anatase TiO2, -1% uniaxial strain along [001] / revPBE / softest optical mode frequency at q = 0 (negative if unstable): 85.13 cm-1
Fe2CoMn in P4/mmm / DFT (LDA) / softest optical mode frequency at q = 0 (negative if unstable): 97.95 cm-1
Ba2ZrS4 in I4/mmm, No. 139, +0.5% biaxial strain in the (001) plane / DFT (LDA) / softest optical mode frequency at q = 0 (negative if unstable): -47.97 cm-1
hexagonal-diamond Ge, +1% uniaxial strain along [11-20] / DFT-PBE / softest optical mode frequency at q = 0 (negative if unstable): 51.90 cm-1
PdAuSn4Sb4 in C222, No. 21 / MACE-MPA-0 (machine-learned potential) / softest optical mode frequency at q = 0 (negative if unstable): 19.51 cm-1
CuInS2 in P3m1, No. 156, on the lattice of CuInSe2 / PET-MAD-S 1.6 (machine-learned potential) / softest optical mode frequency at q = 0 (negative if unstable): 42.84 cm-1
double perovskite Sr2MgWO6 in I4/m, No. 87, -1% biaxial strain in the (001) plane / DFT-PBE / softest optical mode frequency at q = 0 (negative if unstable): 44.87 cm-1
α-GaF3, on the lattice of AlF3 / DFT-PBE / softest optical mode frequency at q = 0 (negative if unstable): 154.4 cm-1 / average ε∞: 2.350 / zero-frequency electronic refractive index (directional average): 1.533 / birefringence (ne − no): -0.009; vs lab value: unstrained GaF3 (R-3c): refractive index 1.457 (at 589 nm, only one index listed)
Hg3Te2S in P-3m1 / SevenNet-l3i5 (machine-learned potential) / softest optical mode frequency at q = 0 (negative if unstable): -91.17 cm-1
CrMoN2 in P-6m2, No. 187 / MACE-MPA-0 (machine-learned potential) (remark: not the ground state) / softest optical mode frequency at q = 0 (negative if unstable): 88.30 cm-1
LiAu2 in P6/mmm / PBE+D3(BJ) / softest optical mode frequency at q = 0 (negative if unstable): -38.03 cm-1
wurtzite CdTe in P63mc, No. 186, +1.6% biaxial strain in the (0001) plane / Stillinger-Weber (force field) / softest optical mode frequency at q = 0 (negative if unstable): 47.47 cm-1